First-principles data

| compound | case | theory | remark | result |
|---|---|---|---|---|
| bare TiN(100) slab | reaction Ru(EtCp)2 → C14H17Ru* + H* (by C-H scission, on the surface's metal atoms; Ru(EtCp)2 = bis(ethylcyclopentadienyl)ruthenium) at a full inhibitor layer of (dimethylamino)dimethyl(octyl)silane (bound by SiMe2(nOct)(NMe2) → SiC12H28N* + ½ H2; 1.1 per nm²), 1.78 nm² periodic slab model | optB88-vdW//r2SCAN+rVV10 | not checked against measurements; its electronic state is in doubt | activation energy from the adsorbed state 1.82 eV |
| clean Ru(0001) surface | reaction Ru(tmm)(CO)3 → C7H5O3Ru* + H* (by C-H scission; Ru(tmm)(CO)3 = tricarbonyl(trimethylenemethane)ruthenium) at a full inhibitor layer of butanoic acid (bound by nPrCOOH → C4H7O2* + ½ H2; 6.3 per nm²), less one molecule per cell,, 1.57 nm² periodic slab model | optB88-vdW//r2SCAN+rVV10 | not checked against measurements; the inhibitors move aside, over an unknown barrier | reaction energy before product desorption, relative to the separated reactants 1.01 eV |
| m-HfO2(-111) with surface hydroxyls present as bridging OH (2.3 nm⁻²) and terminal OH (2.3 nm⁻²) | reaction O-H* + Ru(tmm)(CO)3 → O-Ru(CO)3(tmm·H)* (Ru(tmm)(CO)3 = tricarbonyl(trimethylenemethane)ruthenium), A = 1.31 nm², P = 10 Pa | transition-state theory on ωB97M-V//r2SCAN+rVV10 | r2SCAN+rVV10 missed its lab check on sticking probabilities; a lower path may exist; the adsorbed and transition states count from slightly different forms of the surface; the reference surface relaxed to a lower form; the surface rearranged as it relaxed; with estimated vibrations | log10(k/s⁻¹) from the adsorbed state at 250 °C -3.4 |
| W(110)-(2×1)-O (0.5 ML, threefold hollow sites) | reaction Hf(NMe2)4 → C8H23HfN4* + H* (by C-H scission, on the surface's metal atoms; Hf(NMe2)4 = tetrakis(dimethylamido)hafnium) at a full inhibitor layer of butanethiol (bound by BuSH → C4H9S* + ½ H2; 5.3 per nm²), 1.70 nm² periodic slab model | optB88-vdW//r2SCAN+rVV10 | not checked against measurements; from a constrained structure, not a true saddle | apparent activation energy relative to the separated reactants 3.10 eV; activation energy from the adsorbed state 3.93 eV; ΔETS = ETS(with inhibitor) − ETS(without inhibitor), best site on each surface 5.27 eV |
| bare Cu(111) | reaction Ru(tmm)(CO)3 → Ru(tmm)(CO)2* + CO* (Ru(tmm)(CO)3 = tricarbonyl(trimethylenemethane)ruthenium) at a full inhibitor layer of butyl(dimethylamino)dimethylsilane (bound by SiMe2(nBu)(NMe2) → SiC8H20N* + ½ H2; 1.3 per nm²), less one molecule per cell,, 1.48 nm² cell | rev-vdW-DF2//r2SCAN+rVV10 | not checked against measurements | apparent activation energy relative to the separated reactants -0.10 eV; activation energy from the adsorbed state 0.48 eV; ΔETS = ETS(with inhibitor) − ETS(without inhibitor), best site on each surface -0.05 eV; reaction energy before product desorption, relative to the separated reactants -1.05 eV |
| methylated amorphous SiO2 (a model of SiOCH), with 2.8 Si-CH3 and 1.4 OH per nm² | (1,3-cyclohexadiene)(methylcyclopentadienyl)iridium adsorbed, 1.45 nm² cell | transition-state theory on ωB97M-V//r2SCAN+rVV10 | not checked against measurements; one patch of a glass that a learned potential made; the slab may have a lower form | Arrhenius activation energy for molecular desorption (250 °C) 0.76 eV; base-10 logarithm of the rate constant for desorption of the intact molecule in s⁻¹ at 150 °C 8.7; base-10 logarithm of the rate constant for desorption of the intact molecule in s⁻¹ at 250 °C 10.4; base-10 logarithm of the rate constant for desorption of the intact molecule in s⁻¹ at 350 °C 11.6; base-10 logarithm of the rate constant for desorption of the intact molecule in s⁻¹ at 450 °C 12.4 |
| OH/H-terminated Si(100)-(2×1) (one of each per dimer, all OH on the same side of the dimer row) | reaction O-H* + HfCl4 → O-HfCl3* + HCl at a full inhibitor layer of (dimethylamino)trimethylsilane (bound by SiMe3(NMe2) + H* → SiC3H9* + C2H7N; 3.4 per nm²), less one molecule per cell,, A = 1.18 nm², P = 10 Pa | transition-state theory on optB88-vdW//r2SCAN+rVV10 | not checked against measurements; from a constrained structure, not a true saddle; with estimated vibrations | log10 of net reaction events per site per second at 150 °C, disregarding competing reactions 0.1; log10 of net reaction events per site per second at 250 °C, disregarding competing reactions -0.1; log10 of net reaction events per site per second at 350 °C, disregarding competing reactions -0.3 |